DFT results

| formula | space group | method | ΔHf [eV/atom] |
|---|---|---|---|
| CsSnO2F | P4/mmm | r2SCAN | -2.0 |
| Y4Cu3O4Se4 | P-42m | PBE | -2.1 |
| Tl3Ti2F11 | I4/mmm | r2SCAN | -3.1 |
| Y2Os3Al | P63/mmc | r2SCAN | -0.4 |
| CdFeO3 | R-3c | r2SCAN+U | -1.3 |
| lithium magnesium titanium oxide Li2MgTiO4 | P4/nmm | r2SCAN | -2.9 |
| Li5Pd6In5 intermetallic | C2/m | r2SCAN+rVV10 | -0.5 |
| YCdSn intermetallic | P6_3/mmc | r2SCAN | -0.6 |
| NbOsIr2 intermetallic | P4/mmm | r2SCAN | -0.5 |
| CrVMoO6 | P42nm | r2SCAN+U | -2.3 |
| sodium silver chloride Na4Ag3Cl7 | I4/mmm | r2SCAN+rVV10 | -1.5 |
| aluminum titanium oxide AlTiO3 | R-3 | r2SCAN | -3.2 |